Calculated properties

Ba₃SeO₆ (R-3) | DFT (r2SCAN) | calculated band gap E_g 3.48 eV
yttrium sesquisulfide (C2/m) | hybrid DFT (HSE06) | calculated band gap E_g 1.43 eV [experimental value: Y2S3 (monoclinic, P21/m): band gap = 2.58 eV]
sodium tetrachloroindate (C2/m) | hybrid DFT (HSE06) | calculated band gap E_g 4.54 eV
Ga5SnSb3Te (P1) | hybrid DFT (HSE06) | calculated band gap E_g 0.76 eV